optB88-vdW//r²SCAN+rVV10 gives the reaction Mo(MeCp)(CO)(NO)* + H2 → MoH(MeCp)(CO)(NO)* + H* (with that H on an atom that held the fragment, with further changes of bonds) on amorphous MoO3 with 4.1 OH per nm² (a model of molybdenum's native oxide), carrying the product of Mo(MeCp)(CO)2(NO) → Mo(MeCp)(CO)(NO)* + CO (1.46 nm² cell) (remark: not checked against measurements; a spin crossing wasn't calculated; one patch of a glass that a learned potential made; the precursor's own reaction is doubtful) an activation barrier from the adsorbed state of 1.07 eV and a transition-state level, with the zero of energy at the separated reactants of 0.96 eV. HSE06-D3(BJ)//r²SCAN+rVV10 gives the reaction N-H* + Ru(tmm)(CO)3 → N-Ru(CO)3(tmm·H)* (Ru(tmm)(CO)3 = tricarbonyl(trimethylenemethane)ruthenium) on Si(100)-(2×1) surface with one NH2 and one H per dimer and all NH2 groups aligned on one side of the row (surface cell area 1.18 nm²) (remark: r2SCAN+rVV10 missed its lab check on barriers; the saddle may be that of another motion) an activation barrier from the adsorbed state of 1.19 eV and a transition-state level, with the zero of energy at the separated reactants of 0.61 eV. rev-vdW-DF2//r²SCAN+rVV10 gives the reaction F* + Hf(NEtMe)4 → NEtMe* + HfF(NEtMe)3 (Hf(NEtMe)4 = tetrakis(ethylmethylamido)hafnium) on a-HfO2 with 6.7 F/nm² (surface cell area 1.19 nm²) (remark: r2SCAN+rVV10 missed its lab check on barriers; a higher saddle may lie on the way; crowded by its periodic images; one patch of a glass that a learned potential made; the slab has a lower form) an activation barrier from the adsorbed state of 0.59 eV and a transition-state level, with the zero of energy at the separated reactants of -1.63 eV. rev-vdW-DF2//r²SCAN+rVV10 predicts that the reaction Cu(hfac)2 → C10HCuF12O4* + H* (by C-H scission; Cu(hfac)2 = bis(hexafluoroacetylacetonato)copper) at a full inhibitor layer of (dimethylamino)trimethylsilane (bound by SiMe3(NMe2) → SiC5H14N* + ½ H2; 1.9 per nm²) on clean Ru(0001) surface (surface cell area 1.57 nm²) (remark: not checked against measurements; an unconfirmed saddle; the adsorbed precursor is ionized, so this holds only at about one per cell; the inhibitors move aside, over an unknown barrier) has an activation barrier from the adsorbed state of 1.06 eV.